Crystal & Space group & Case & Method & Result \\
\hline
Mg$_{3}$PN$_{3}$ & #194 & at 1.5 GPa & HSE06 & volume 12.7 Å³/atom \\
Ca$_{2}$Al$_{2}$Te$_{5}$ & #164 & - & HSE06+D3 & theoretical smallest direct gap 1.124 eV; shear modulus (Hill average) 12.67 GPa; Young's modulus (Hill average) 32.18 GPa; elastic constant C11 58.09 GPa; elastic constant C12 21.46 GPa; elastic constant C13 9.42 GPa \\